CdLaLuSiO6 (space group R3)
functional: r2SCAN+D4
total (electronic + ionic) dielectric constant: 18.2

YAlF6 (space group Fm-3m)
functional: GGA-PBEsol
total (electronic + ionic) dielectric constant: 5.4

Y2InAlN4 (space group P3m1)
functional: GGA-PBEsol
remark: doubtful
total (electronic + ionic) dielectric constant: 13.5

Pb3O4 (space group Pbam), +1.5% biaxial strain in the (100) plane
functional: r2SCAN meta-GGA
total (electronic + ionic) dielectric constant: 23.9
observed: unstrained Pb3O4 (P42/mbc): static permittivity 17.8 (at 400 MHz)

baddeleyite-type NbNO (space group P21/c), (010) in-plane biaxial strain of +0.5%
functional: GGA-PBEsol
total (electronic + ionic) dielectric constant: 31.0

InGaP2 (space group Cmmm), at 6 GPa
functional: N12
total (electronic + ionic) dielectric constant: 10.8

AgAlSe2 (space group P63/mmc)
functional: GGA-PBEsol
remark: doubtful
total (electronic + ionic) dielectric constant: 11.0

Al5P2AsN2 (space group I-4m2), at 6 GPa
functional: GGA-PBEsol
total (electronic + ionic) dielectric constant: 12.4